Calculated properties

## hydroxylated m-HfO$_{2}$($\bar{1}$11) (2.3 terminal OH and 2.3 μ-OH per nm²), band of the Hf-O stretch of OH bonded to Hf (one mode per cell) at the reacting site before the step (O)2HfCl2* + H2O → (O)2HfCl(OH)* + HCl (earlier: HfCl4 binds at O-H and loses Cl as HCl, then the grafted group loses Cl as HCl to another O-H), 1.3 nm² surface cell
r²SCAN+rVV10 results
mean bond distance of the stretching bonds: 1.988 angstrom
Cartesian interatomic force constant along the bond: 15.7 eV/Å²

## β-Si3N4(0001) with 6.0 NH2 and 6.0 NH per nm², band of the Si-N stretch of NH2 bonded to Si (mixed with the motion of the slab's own bonds; 2 modes per cell) at the reacting site before the step N-H* + SiMe3(NMe2) → N-SiMe2(NMe2)* + CH4, 1.5 nm² cell
DFT-PBEsol results
mean bond distance of the stretching bonds: 1.732 angstrom

## α-cristobalite SiO2(101) with 4.9 single silanols per nm², band of the Si-O stretch of O bonded to two Si (mixed with the O-Si stretch of SiH3 bonded to O; one mode per cell) at the reacting site after the step O-H* + SiH3(NiPr2) → O-SiH3* + HNiPr2, 1.6 nm² cell
DFT-PBEsol results
remark: the product may have lower forms
mean bond distance of the stretching bonds: 1.613 angstrom

## 2×1-reconstructed (100) face of silicon with one hydrogen atom chemisorbed on every dimer atom, band of the antisymmetric Mo-Cl stretch of Cl bonded to Mo (the higher in wavenumber of 2 such; one mode per cell) at the reacting site after the step Si-H* + MoCl5 → Si-MoCl4* + HCl, 1.2 nm² surface cell
r²SCAN+rVV10 results
remark: the product may have lower forms
mean bond distance of the stretching bonds: 2.245 angstrom
Cartesian interatomic force constant along the bond: 13.7 eV/Å²

## 2×1-reconstructed (100) face of germanium with one hydrogen atom chemisorbed on every dimer atom, band of the symmetric C-H stretch of CH3 bonded to N (mixed with the C-H stretch of CH2 bonded to C and N; the higher in wavenumber of 2 such; one mode per cell) at the reacting site after the step Ge-H* + Hf(NEtMe)4 → Ge-Hf(NEtMe)3* + HNEtMe, 1.3 nm² surface cell
r²SCAN+rVV10 results
remark: the product may have lower forms
mean bond distance of the stretching bonds: 1.099 angstrom
Cartesian interatomic force constant along the bond: 28.0 eV/Å²
weight of the assigned motion in the band: 74 %

## clean AlN(10-10), band of the free N-H stretch of weakly hydrogen-bonded NH2 bonded to Al and N (one mode per cell) at the reacting site after the step N2H4(g) → N2H3* + H* (at two bonded surface atoms (bare Al and bare N)), 1.2 nm² cell
DFT-PBEsol results
remark: the product may have lower forms
mean bond distance of the stretching bonds: 1.028 angstrom

## adsorbate-free (0001) surface of the α polymorph of Al$_{2}$O$_{3}$, band of the C-H stretch of CH3 bonded to N (the 3rd highest in wavenumber of 3 such; 2 modes per cell) at the reacting site after the step SiMe3(NMe2) → SiMe3* + NMe2*, 1.4 nm² surface cell
r²SCAN+rVV10 results
remark: the product may have lower forms
mean bond distance of the stretching bonds: 1.109 angstrom
Cartesian interatomic force constant along the bond: 25.1 eV/Å²